Simulation summary

Crystal  System  Theory  Remark  NQCC C_Q for ¹⁷O [MHz]
a-In–Ga–Zn–O with cation ratio In:Ga:Zn = 5:1:3  O atom (bonded to 3 In and 1 Zn; 3.73 Å from the defect) at interstitial H (charge -1; as H on metal; nearest metals Zn at 1.7 Å, In at 1.9 Å, Zn at 2.6 Å, In at 3.2 Å and In at 3.3 Å)  LAK on r2SCAN geometries  such values missed their lab check; a learned potential made the glass; usually not the lowest form at this charge; includes a lasting rearrangement of the glass; the sign means little, as η is near 1  -2.64